Simulation summary

Formula	Symmetry	System	Theory	Remark	Result
additional Sr atom in organosilicate glass (SiCOH) containing one CH3 group for every three Si	-	in the +2 charge state, mean over the most stable site of each cell	r²SCAN	this method missed its lab check; the glass is a bond-switching model	distance from Sr to its nearest atom 2.55 Å
monoclinic HfO$_2$	-	vacancy–H complex (V$_{Hf}$–H$_{i}$), spin magnetic moments of 1 and 0 μB in charge states -2 and -3, respectively	DD-r2SCAN	one charge is never the lowest (negative U); the carrier changes its orbital on the way; such barriers missed their lab check, and real ones can be far lower	classical capture barrier from the configuration-coordinate curves (electron capture at charge -2) 1.59 eV; Marcus capture barrier (electron capture at charge -2) 1.42 eV
reaction Ni(CH2CHCH2)(Cp)* → Ni(cyclo[CCHCHCHCH])(CH2CHCH2)* + H* on Ni-terminated δ-Ni2Si(100) (axes b < a < c) precovered with 1.9 CH2CHCH2 per nm²	-	1.05 nm² surface supercell	r2SCAN+rVV10//rev-vdW-DF2	the same calculation in rev-vdW-DF2 missed its lab check on clean surfaces' barriers; the barrier may be too high, as the path starts above the reactants' lowest state	energy of the transition state relative to the gas-phase reactant -1.03 eV
α-quartz O$_2$Si	No. 154	Mg–Li complex (Mg$_{Si}$–Li$_{i}$), charge +1, spin 1, about C2 symmetry, nucleus: O with 2 Si at 1.59 to 1.64 Å, 2.52 Å from the atom with the most spin, mean of 2 alike	r2SCAN on HSE06 geometries	the ground state is unsure; in a test radical the isotropic part was over 25% off the all-electron value	isotropic ¹⁷O hyperfine coupling a -2.47 MHz; axial ¹⁷O hyperfine coupling b (A∥ = a + 2b) -6.01 MHz